Computed values

SnTa₂MoSe₈ (P2/m, monoclinic); r2SCAN+rVV10; density ρ 7.252 g cm⁻³; mean nearest-neighbour distance 2.568 Å; lattice constant a 8.644 Å; lattice constant b 3.560 Å; unit cell dimension c 8.995 Å; interaxial angle β in the conventional cell 91.49 °
Zr2FeIr (P4/mmm); PBEsol; density ρ 10.76 g cm⁻³; mean nearest-neighbour distance 2.784 Å; lattice constant a 4.523 Å; unit cell dimension c 3.248 Å; ⟨d⟩ from the Zr site to its 8 NNs 2.784 Å
GaAl₂Zn₃Au₃Ti₃ (P1̄, triclinic), P1̄ ordered phase, 56% dissimilar pairs; r2SCAN; density ρ 9.353 g cm⁻³; mean nearest-neighbour distance 2.753 Å; lattice constant a 5.673 Å; lattice constant b 8.721 Å; unit cell dimension c 8.933 Å
TeAsI (P2₁/m, monoclinic); HSE06+D3; density ρ 5.516 g cm⁻³; mean nearest-neighbour distance 2.800 Å; lattice constant a 6.985 Å; lattice constant b 4.030 Å; unit cell dimension c 7.049 Å; interaxial angle β in the conventional cell 91.82 °
PbNiHf (Pnma, orthorhombic); r2SCAN; density ρ 13.12 g cm⁻³; mean nearest-neighbour distance 2.644 Å; lattice constant a 6.753 Å; lattice constant b 4.022 Å; unit cell dimension c 8.284 Å; ⟨d⟩ from the Ni site to its 9 NNs 2.816 Å
InSCl (R3m); HSE06+D3; density ρ 3.560 g cm⁻³; mean nearest-neighbour distance 2.377 Å; lattice constant a 3.938 Å; unit cell dimension c 19.00 Å; ⟨d⟩ from the In site to its 4 NNs 2.451 Å
Fe₃Pd₂Co₃ (P3m1, trigonal); PBEsol; density ρ 9.665 g cm⁻³; mean nearest-neighbour distance 2.487 Å; lattice constant a 2.593 Å; unit cell dimension c 16.44 Å; mean first-shell distance at the Fe site 2.548 Å
Sc3B2N5 (I-4m2); HSE06; density ρ 3.601 g cm⁻³; mean nearest-neighbour distance 1.873 Å; lattice constant a 3.007 Å; unit cell dimension c 23.10 Å; ⟨d⟩ from the B site to its 4 NNs 1.712 Å
AlNi₄Hf₂Mg (P312, trigonal); r2SCAN; density ρ 9.179 g cm⁻³; mean nearest-neighbour distance 2.500 Å; lattice constant a 7.130 Å; unit cell dimension c 7.926 Å
Sn2InN (R3m); r2SCAN; density ρ 7.184 g cm⁻³; mean nearest-neighbour distance 2.625 Å; lattice constant a 3.297 Å; unit cell dimension c 26.98 Å; ⟨d⟩ from the Sn site to its 3 NNs 2.506 Å
Ga₂PbNi₂ (P6₃/mmc, hexagonal); r2SCAN; density ρ 9.325 g cm⁻³; mean nearest-neighbour distance 2.484 Å; lattice constant a 3.908 Å; unit cell dimension c 12.49 Å; ⟨d⟩ from the Ni site to its 8 NNs 2.577 Å
Hg₂CdMgSe₄ (Pmm2, orthorhombic); HSE06; density ρ 6.204 g cm⁻³; mean nearest-neighbour distance 2.623 Å
CoFeMn₂P₄ (I4̄, tetragonal); PBEsol; density ρ 4.728 g cm⁻³; mean nearest-neighbour distance 2.136 Å; lattice constant a 5.045 Å; unit cell dimension c 9.618 Å; ⟨d⟩ from the P site to its 4 NNs 2.151 Å
TiCs₃F₆ (I4/mmm, tetragonal); r2SCAN; density ρ 4.251 g cm⁻³; mean nearest-neighbour distance 2.262 Å; lattice constant a 6.568 Å; unit cell dimension c 10.15 Å; ⟨d⟩ from the Ti site to its 6 NNs 1.989 Å
In₂Lu₂SeS₅ (Cm, monoclinic); HSE06+D3; density ρ 5.355 g cm⁻³; mean nearest-neighbour distance 2.513 Å; lattice constant a 19.84 Å; lattice constant b 3.968 Å; unit cell dimension c 6.873 Å; interaxial angle β in the conventional cell 110.2 °
MnCoF6 (R-3); r2SCAN; density ρ 4.115 g cm⁻³; mean nearest-neighbour distance 1.846 Å; lattice constant a 4.909 Å; unit cell dimension c 13.22 Å; ⟨d⟩ from the Mn site to its 6 NNs 1.826 Å
ordered Mg₀.₈Hg₀.₂Se (R3̄m, rhombohedral); r2SCAN; density ρ 5.429 g cm⁻³; mean nearest-neighbour distance 2.753 Å; lattice constant a 3.910 Å; unit cell dimension c 48.01 Å; ⟨d⟩ from the Se site to its 6 NNs 2.768 Å
Al₂H₂FBr₃ (P3m1, trigonal); HSE06+D3; density ρ 4.152 g cm⁻³; mean nearest-neighbour distance 2.225 Å; lattice constant a 3.310 Å; unit cell dimension c 13.27 Å; ⟨d⟩ from the Al site to its 3 NNs 1.911 Å
In₂Ag₇ (P3̄m1, trigonal); r2SCAN; density ρ 9.916 g cm⁻³; mean nearest-neighbour distance 2.848 Å; lattice constant a 4.711 Å; unit cell dimension c 8.578 Å; ⟨d⟩ from the In site to its 8 NNs 2.879 Å
Ti2WSe6 (C2/m); r2SCAN+rVV10; density ρ 6.338 g cm⁻³; mean nearest-neighbour distance 2.538 Å; lattice constant a 16.12 Å; lattice constant b 3.458 Å; unit cell dimension c 7.520 Å; interaxial angle β in the conventional cell 109.6 °
Si₂GeC₃ (Cm, monoclinic), Cm ordered phase, 33% dissimilar pairs; r2SCAN; density ρ 4.206 g cm⁻³; mean nearest-neighbour distance 1.896 Å; lattice constant a 31.20 Å; lattice constant b 3.128 Å; unit cell dimension c 5.415 Å; interaxial angle β in the conventional cell 99.98 °
Ta2P3 (C2/m); r2SCAN; density ρ 8.572 g cm⁻³; mean nearest-neighbour distance 2.445 Å; lattice constant a 13.20 Å; lattice constant b 3.397 Å; unit cell dimension c 9.553 Å; interaxial angle β in the conventional cell 124.6 °
Al₆ScBSb₈ (P3m1, trigonal); r2SCAN; density ρ 4.291 g cm⁻³; mean nearest-neighbour distance 2.613 Å; lattice constant a 4.291 Å; unit cell dimension c 28.92 Å; mean first-shell distance at the Sb site 2.660 Å
Al₂ZnW (Pmm2, orthorhombic); r2SCAN; density ρ 8.373 g cm⁻³; mean nearest-neighbour distance 2.713 Å; lattice constant a 2.713 Å; lattice constant b 4.629 Å; unit cell dimension c 4.787 Å; smallest separation between any tungsten atom and another atom 2.713 Å